DFT results

Compound; System; Theory; Remark; ²⁹Si isotropic hf coupling (Axx + Ayy + Azz)/3 [MHz]; Silicon-29 dipolar hyperfine coupling constant (A∥ − A_iso)/2 [MHz]
silicon (Si); C_Si-Pt_Si associate, charge -1, spin 1/2, about Cs symmetry, nucleus: Si with 1 Pt at 2.34 Å and 3 Si at 2.36 to 2.41 Å, 2.34 Å from the atom with the most spin, mean of 2 alike; r2SCAN on HSE06 geometries; "rough, as it's sensitive to the k-mesh; the isotropic part lacks core polarization"; -23.1; -3.76